## clean RuAl(110) surface, surface Ru atom (bonded to 6 Al and 4 Ru, and to O of the adsorbate; level with the adsorbate-free surface's top heavy atom) beside intact adsorbed HCOOH, coverage 1.00 per nm²
RPBE ΔSCF on r2SCAN+rVV10 geometries results
remark: its lab check passed, but had no case like this; at best metastable, as a reacted form is lower
core-level Ru 3d5/2 binding-energy shift (relative to the substrate's own line): -0.02 eV